Computed values

TiAu₄ in C2/m, monoclinic, Li_Au, sublattice concentration 1/24
functional: r2SCAN+SOC
remark: doubtful: the average over energy may be far from the value at the Fermi level itself, and can even change the other way
density of states N(E) averaged over approximately E_F ± 0.4 eV: 0.633 states/eV per atom

CaCu₂Al₂ in I4/mmm, tetragonal
functional: HISS
density of states N(E) averaged over approximately E_F ± 0.4 eV: 0.373 states/eV per atom

Fe₃Co₄NiB₄ in Cm, monoclinic, Ru_Fe (next to 4 B, 5 Co, 3 Fe and 3 Ni), sublattice concentration 1/9
functional: PBEsol
density of states N(E) averaged over approximately E_F ± 0.4 eV: 0.908 states/eV per atom
near-E_F spin polarization: -39.59 %
M_tot per cell: 27.71 μB
maximum local spin moment: 2.013 μB

HfTi₄C₂N₃ in C2/m, monoclinic
functional: r2SCAN+SOC
density of states N(E) averaged over approximately E_F ± 0.4 eV: 0.319 states/eV per atom

VSnS₃Se in Ima2, orthorhombic
functional: r2SCAN
density of states N(E) averaged over approximately E_F ± 0.4 eV: 0.458 states/eV per atom
near-E_F spin polarization: 67.03 %
maximum local spin moment: 1.260 μB

WAl₄ in Cm, monoclinic, Na_W (11-fold site), sublattice concentration 1/6
functional: N12
density of states N(E) averaged over approximately E_F ± 0.4 eV: 0.259 states/eV per atom

Nb₅Se₄ in I4/m, tetragonal, As_Nb (12-fold site), sublattice concentration 1/15
functional: HSE06
density of states N(E) averaged over approximately E_F ± 0.4 eV: 0.291 states/eV per atom

MoNiCuAl in P4mm, tetragonal, Ag_Cu, x_Ag = 25%
functional: TPSS
density of states N(E) averaged over approximately E_F ± 0.4 eV: 0.588 states/eV per atom

Zr2InN in P63/mmc, W substituting for Zr, 25% W
functional: PBEsol
density of states N(E) averaged over approximately E_F ± 0.4 eV: 0.469 states/eV per atom

ZnPbS₂ in P4/mmm, tetragonal
functional: PBEsol
density of states N(E) averaged over approximately E_F ± 0.4 eV: 0.203 states/eV per atom
enthalpy of mixing ΔH_mix from the Fm-3m end members PbS and ZnS: 206.2 meV atom⁻¹

rock-salt TiC in Fm-3m, As substituting for Ti, 1 in 16
functional: PBEsol
density of states N(E) averaged over approximately E_F ± 0.4 eV: 0.219 states/eV per atom

Ga₄AsBi₃ in P-43m, cubic
functional: PBEsol
density of states N(E) averaged over approximately E_F ± 0.4 eV: 0.102 states/eV per atom

Ti4Nb4Mo4Co3Cu in P-43m
functional: HSE06
density of states N(E) averaged over approximately E_F ± 0.4 eV: 0.516 states/eV per atom

Ti₁₀CuSb₅ in C2, monoclinic, neutral V_Ti (15-fold site), 32-atom supercell
functional: r2SCAN
density of states N(E) averaged over approximately E_F ± 0.4 eV: 0.895 states/eV per atom

Hf3Ge2 in P4/mbm
functional: optB86b-vdW
density of states N(E) averaged over approximately E_F ± 0.4 eV: 0.670 states/eV per atom

LaPbO in P4/nmm, tetragonal
functional: PBEsol
remark: doubtful
density of states N(E) averaged over approximately E_F ± 0.4 eV: 0.275 states/eV per atom

La₂AgZn₄Ge₃ in P-4m2, tetragonal, neutral Zn_La, 30-atom supercell
functional: HSE06
density of states N(E) averaged over approximately E_F ± 0.4 eV: 0.221 states/eV per atom

Hf3Si2 in P4/mbm, Y substituting for Hf (6-fold site), 1 in 18
functional: PBEsol
density of states N(E) averaged over approximately E_F ± 0.4 eV: 0.668 states/eV per atom

ZrV3N4 in Pm-3m
functional: PBEsol
density of states N(E) averaged over approximately E_F ± 0.4 eV: 0.815 states/eV per atom
maximum phonon frequency at Γ (simulation cell): 696.0 cm-1

TiTa4Mo5 in P4/mmm, Hf substituting for Ti, 1 in 4
functional: OFR2
density of states N(E) averaged over approximately E_F ± 0.4 eV: 0.970 states/eV per atom

Rh₄NiSi₂ in R-3m, rhombohedral
functional: PBEsol
density of states N(E) averaged over approximately E_F ± 0.4 eV: 0.820 states/eV per atom

Cu₆Zn₅Ge in P2/m, monoclinic
functional: PBEsol
density of states N(E) averaged over approximately E_F ± 0.4 eV: 0.263 states/eV per atom
isotropic shear modulus μ (Hill approximation): 46.59 GPa
polycrystalline Young's modulus (Hill): 125.1 GPa
polycrystalline Poisson's ratio ν (Hill average): 0.343
polycrystalline longitudinal elastic wave velocity v_l: 4.748 km s⁻¹
shear sound speed (polycrystalline): 2.322 km s⁻¹

Nb3Bi in Pm-3n
functional: PBEsol
density of states N(E) averaged over approximately E_F ± 0.4 eV: 0.666 states/eV per atom

In₃NSb₂ in I-4m2, tetragonal
functional: HSE06
density of states N(E) averaged over approximately E_F ± 0.4 eV: 0.140 states/eV per atom